First-principles data

ZrAu2Ga in Fm-3m; PET-MAD-S 1.6 (machine-learned potential); formation enthalpy -0.46 eV/atom
cubic Mn7FeAl8 in Fd-3m, dopants on mutually distant sites; PET-OMat-S (machine-learned potential); binding energy Eb of the defect pair (negative for attraction) 0.068 eV
W3Mo2 in Fmmm; DFT (r2SCAN); unit-cell edge length a 3.164 Å; unit cell dimension b 4.491 Å; cell length c 22.34 Å; D_calc 15.56 g/cm³; average nearest-neighbour interatomic distance 2.736 Å; shortest interatomic distance d_min 2.735 Å
triclinic ZrReSe4 in P-1, neutral V_{Re}, 36 atoms per supercell, pure elements as reference; DFT (r2SCAN) (remark: doubtful: it includes the strain energy of another functional's geometry); formation enthalpy 2.83 eV
MgAg3Ga3, (10-11) thin film, about 13 Å thick, orientation given in the ordered crystal's axes, with copper in place of the outermost silver; DFT (PBEsol); E_vac − EF 4.33 eV
orthorhombic InAlBP3 in Pmn21; DFT (PBEsol); lowest optical phonon frequency at Γ (imaginary shown as negative) 57.51 cm-1
monoclinic TiGeN2O in Cc; MACE-MPA-0+D3(BJ) (machine-learned potential); bulk modulus B0 38 GPa
monoclinic CoPdNi4B2 in Pm; DFT (PBEsol); net magnetic moment μ 0.16 Bohr magnetons per atom
tetragonal Co3Pt4Cu(110) surface in P4/mmm, 5.7 Å thin film; DFT (r2SCAN); density of states within about 0.2 eV of the Fermi energy 0.748 states/eV per atom; spin polarization around the Fermi energy -54.77 %; largest local spin magnetic moment μ_spin 2.294 μB
ScCuZrSe4 in Imma, Y substituting for Sc, 1 in 4; hybrid DFT (HSE06); calculated largest gap near EF 0.565 eV; calculated electronic gap between occupied and empty levels 0.565 eV
Sn3CuO4, As substituting for O (next to 1 Cu) in a sheet, 25% As; hybrid DFT (HSE06); density of states within about 0.4 eV of the Fermi energy 0.181 states/eV per atom
tetragonal GaMoO4F in P4/nmm; HSEsol; calculated minimum direct band gap 4.516 eV
tetragonal ruthenium oxide in P42/mnm, Zr_{Ru}, with 12.5% zirconium; DFT (PBEsol); density of states within about 0.4 eV of the Fermi energy 0.639 states/eV per atom
trigonal Y3PtZn2 in P-3m1; r2SCAN+SOC; density of states within about 0.2 eV of the Fermi energy 0.567 states/eV per atom
hexagonal manganese monoxide in P-62m; DFT (r2SCAN); cell length c 2.886 Å; D_calc 5.044 g/cm³; average nearest-neighbour interatomic distance 2.070 Å; average distance d_avg from Mn to the 3 nearest atoms 2.134 Å; vs measured: MnO (manganosite, Fm-3m): density 5.4 g/cm³
MnP-type zirconium monotelluride(110) surface, 5.0 Å thin film; hybrid DFT (HSE06); E_vac − EF 3.89 eV
tetragonal TaMn5Al4(110) surface in P4/mmm, 8.4 Å thin film; DFT (PBEsol); density of states within about 0.2 eV of the Fermi energy 0.824 states/eV per atom; spin polarization around the Fermi energy -36.79 %; largest local spin magnetic moment μ_spin 2.582 μB
Ti3In3Al2 in P-62m; PET-OMat-S (machine-learned potential); average volume per atom 18.8 Å^3/atom
cubic PdCu7 in Fm-3m, Ag_{Pd}, substituted fraction x = 1/4; DFT (LDA) (remark: doubtful: it includes the strain energy of another functional's geometry); ΔE_sub 0.91 eV
orthorhombic Y2Pt in Pnma, Zn_{Pt}, substituted fraction x = 1/8; DFT (PBEsol); density of states within about 0.4 eV of the Fermi energy 0.928 states/eV per atom
purple plague (AuAl2) in Fm-3m, Ga_{Al}, substituted fraction x = 1/16; vdW-DF2 (remark: doubtful: it includes the strain energy of another functional's geometry); ΔE_sub 0.77 eV
tetragonal Y5Ru4Ni in P4/mmm; vdW-DF3-opt2; density of states within about 0.2 eV of the Fermi energy 0.573 states/eV per atom
monoclinic Ag5BiTe6(010) surface in C2/m, 18.6 Å thin film; r2SCAN+SOC; density of states within about 0.2 eV of the Fermi energy 0.549 states/eV per atom
orthorhombic LaPtGe2 in Cmcm; BEEF-vdW (remark: doubtful: it includes the strain energy of another functional's geometry); formation enthalpy -0.87 eV/atom